Simulation summary

When oxygen interstitial (O_i) in low-density amorphous InGaZnO4, density 5.24 g/cc (at a site where it rests at charge 0 as a peroxide ion, with O bonded to Ga at 1.93 Å, Zn at 2.25 Å, In at 2.48 Å, and O bonded to Zn at 2.11 Å, In at 2.15 Å, Zn at 2.38 Å) is calculated with DD-PBE0 (remark: a learned potential made the glass; not checked against measurements, and a related check on crystals missed; one site in one model), the E_CBM - E(2-/0) is 1.68 eV and the E(2-/0) - E_VBM is 2.24 eV.